First-principles data

With LDA (VWN), we obtain for IrRh2Al3 in P4/mmm, tetragonal a DOS near EF (about ±0.4 eV) of 0.313 states/eV per atom.
Calculations on a substitutional vanadium impurity at the niobium site (site 1 of 2) in Hf4Nb2TiC7 in Imm2, orthorhombic (1-in-4 replacement) with PBEsol yield a DOS near EF (about ±0.4 eV) of 0.273 states/eV per atom.
Calculations on TiTa3Mo4 in P4/mmm, tetragonal with PBEsol yield a DOS near EF (about ±0.4 eV) of 0.976 states/eV per atom.
With r²SCAN+rVV10, we obtain for La2NiCuSi4 in Amm2, orthorhombic a DOS near EF (about ±0.4 eV) of 0.295 states/eV per atom.
With HSE06, we obtain for a neutral magnesium vacancy (V_Mg) in Ca6MgGa in I4/mmm, tetragonal (supercell of 32 atoms) a DOS near EF (about ±0.4 eV) of 0.688 states/eV per atom.
With r2SCAN, we obtain for a neutral hydrogen interstitial defect (H_i) in La2AsTe in R-3m, rhombohedral (supercell of 28 atoms) a DOS near EF (about ±0.4 eV) of 0.374 states/eV per atom.
With SCAN+rVV10, we obtain for Cu2C3S3 in P-1, triclinic (remark: doubtful: the average over energy may be far from the value at the Fermi level itself, and can even change the other way) a DOS near EF (about ±0.4 eV) of 0.191 states/eV per atom.
With MGGAC, we obtain for a substitutional nitrogen impurity at the oxygen site (N_O) (5-fold site) in lanthanum ferrite (LaFeO3) in Pnma, orthorhombic (1-in-24 replacement) a DOS near EF (about ±0.4 eV) of 0.261 states/eV per atom, a spin polarization near EF of -29.75 %, a net spin magnetic moment per cell of 34.96 μ_B and a largest single-site spin moment (m_max) of 3.937 μ_B.
Calculations on a substitutional antimony impurity at the silicon site (Sb_Si) in ScCu2Si in Cmcm, orthorhombic (1-in-8 replacement) with PBEsol yield a DOS near EF (about ±0.4 eV) of 0.397 states/eV per atom.
With vdW-DF2, we obtain for AuAg14Zn in Amm2 a DOS near EF (about ±0.4 eV) of 0.251 states/eV per atom.
Calculations on a substitutional molybdenum impurity at the tungsten site (Mo_W) (site 4 of 4) in NbW4AlN6 in P3m1, trigonal (Mo doping level: 25%) with r2SCAN yield a DOS near EF (about ±0.4 eV) of 0.580 states/eV per atom.
With WC, we obtain for Ni substituting for Co (next to 4 Co, 4 Cu and 4 Fe) in Fe2Co3Cu3 in P-4m2 (8.33% Ni) a DOS near EF (about ±0.4 eV) of 0.773 states/eV per atom, a spin polarization near EF of -55.99 %, a net spin magnetic moment per cell of 40.06 μ_B and a largest single-site spin moment (m_max) of 2.678 μ_B.
Calculations on YZrCoNiAl in Pmm2, orthorhombic with BEEF-vdW yield a DOS near EF (about ±0.4 eV) of 0.958 states/eV per atom.
With HSE06, we obtain for Li substituting for Ru in RuN2 in Pnnm (1 in 8) a DOS near EF (about ±0.4 eV) of 0.211 states/eV per atom.
With PBEsol+SOC, we obtain for Co2Al5 in P63/mmc, hexagonal a DOS near EF (about ±0.4 eV) of 0.286 states/eV per atom.
Calculations on YNi4In in F-43m, cubic with HISS yield a DOS near EF (about ±0.4 eV) of 0.461 states/eV per atom.
With r²SCAN+SOC, we obtain for Ca2Cu3ZnGe4 in P-4m2, tetragonal a DOS near EF (about ±0.4 eV) of 0.308 states/eV per atom.
Calculations on Heusler NbRu2Al with SG4 yield a DOS near EF (about ±0.4 eV) of 0.120 states/eV per atom.
Calculations on a neutral platinum vacancy (V_Pt) in Ba4PtPd2 in I-42d, tetragonal (supercell of 28 atoms) with r2SCAN yield a DOS near EF (about ±0.4 eV) of 0.569 states/eV per atom.
With HSE06, we obtain for SrLaCu2As2 in P-3m1, trigonal a DOS near EF (about ±0.4 eV) of 0.269 states/eV per atom.
With r²SCAN+SOC, we obtain for a neutral germanium antisite on the platinum site (Ge_Pt) (5-fold site) in La2Pt3AgGe4 in P-4m2, tetragonal (supercell of 30 atoms) a DOS near EF (about ±0.4 eV) of 0.400 states/eV per atom.
Calculations on InGe6Te8 in R-3, rhombohedral with HSE12s yield a DOS near EF (about ±0.4 eV) of 0.310 states/eV per atom.
Calculations on a neutral Ba vacancy (18-fold site) in Ba3Ag8Ga3 in P-1 (28-atom cell) with r²SCAN+SOC yield a DOS near EF (about ±0.4 eV) of 0.428 states/eV per atom.
With LDA, we obtain for a substitutional tantalum impurity at the scandium site (Ta_Sc) in ScAlGe in P4/nmm, tetragonal (1-in-8 replacement) a DOS near EF (about ±0.4 eV) of 0.469 states/eV per atom.
Calculations on Mn4BeSn7 in Imm2, orthorhombic (distant dopant pair) with HSE06 yield a DOS near EF (about ±0.4 eV) of 0.404 states/eV per atom, a spin polarization near EF of -24.08 % and a largest single-site spin moment (m_max) of 3.719 μ_B.
Calculations on a neutral N interstitial in Ta3Nb2N5 in P-6m2 (40-atom cell) with HSE06 yield a DOS near EF (about ±0.4 eV) of 0.080 states/eV per atom.
With r2SCAN, we obtain for Ni substituting for Zn in CrPd6Zn in Pmmm (1 in 4) a DOS near EF (about ±0.4 eV) of 0.958 states/eV per atom, a spin polarization near EF of -8.67 %, a net spin magnetic moment per cell of 2.889 μ_B and a largest single-site spin moment (m_max) of 3.449 μ_B.
Calculations on a neutral Te vacancy in Sr4SbTe3 in Pm-3m (32-atom cell) with r²SCAN+SOC yield a DOS near EF (about ±0.4 eV) of 0.384 states/eV per atom.
With PBEsol, we obtain for Ti substituting for Hf (site 1 of 2) in Hf4NbC5 in C2/m (1 in 12) a DOS near EF (about ±0.4 eV) of 0.219 states/eV per atom.
Calculations on IrPdNi2Si2 in P4mm with OFR2 yield a DOS near EF (about ±0.4 eV) of 0.384 states/eV per atom.
With vdW-DF2, we obtain for a neutral Zn vacancy (site 2 of 2) in Sc2Zn3Si in Fmmm (36-atom cell) a DOS near EF (about ±0.4 eV) of 0.572 states/eV per atom.
With PBEsol, we obtain for a neutral titanium antisite on the vanadium site (Ti_V) in Ti2V3Fe in R-3m, rhombohedral (supercell of 24 atoms) a DOS near EF (about ±0.4 eV) of 1.146 states/eV per atom.